{"compound": "NaHS", "space_group": "Cmme", "method": "DFT (LDA)", "hole effective mass (harmonic mean over directions) [m₀]": 1.285}
{"compound": "monoclinic YGaN2", "space_group": "C2/m, monoclinic", "method": "DFT (r2SCAN)", "hole effective mass (harmonic mean over directions) [m₀]": 0.589}